| formula | space group | case | measured | theory | result |
|---|---|---|---|---|---|
| LaZn | Pm-3m | - | a = 3.758 Å (cubic) | DFT (PBEsol) | lattice constant a 3.689 Å; density 6.758 g/cm³; mean distance to the nearest neighbour 3.195 Å |
| Ta3NbO10 | Pm | (001) in-plane biaxial strain of +1.6% | - | DFT-LDA | lattice constant a 3.912 Å; lattice constant b 3.868 Å; lattice constant c 12.74 Å; density 6.855 g/cm³; mean distance to the nearest neighbour 1.888 Å; shortest distance from Nb to its first shell of neighbours 1.790 Å |